Simulation summary

the Wulff shape of non-polar orthorhombic (Pbcn) Hf0.5Zr0.5O2, with water at a chemical potential of -1.0 eV from a free molecule's energy at 0 K, built from the faces (001), (010), (011), (100), (101), (110), (111); r2SCAN+rVV10 (remark: not checked against measurements); A_(110)/A<sub>tot</sub> 35 %; A_(111)/A<sub>tot</sub> 29 %; A_(010)/A<sub>tot</sub> 4 %; A_(100)/A<sub>tot</sub> 4 %; A_(011)/A<sub>tot</sub> 7 %